Formula, Space group, Functional, Remark, Bulk modulus [GPa]
Al5Co3, Pm, PET-OMat-S (machine-learned potential), -, 134
Ga2InAs3, P3m1, LDA, -, 67
NbTa2TiN4, R3m, PET-MAD-S 1.6 (machine-learned potential), -, 239
ZrFe6Si6, P6/mmm, PET-OMat-S (machine-learned potential), not the ground state, 183